Simulation summary

Compound  System  Functional  Remark  Result
alpha-quartz silicon(IV) oxide  fluorine–nitrogen defect pair (Fᵢ–N_O), charge 0, C1 symmetry, local vibrational mode: the only one, shared by the defect's N and F, in a phonon gap  HSE06 at r2SCAN's lattice  its lab check passed, but had no case like this  harmonic vibrational frequency 1059 cm^-1
otherwise clean Si(001)-(2×1) surface  band of the antisymmetric Si-H stretch of SiH2 bonded to two Si (one mode per cell) at the reacting site before the step SiH2* → Si* + H2(g) (bridging the two atoms of one dimer (Si and Si)), 2.4 nm² cell  DFT (PBEsol)  -  harmonic frequency 2151 cm^-1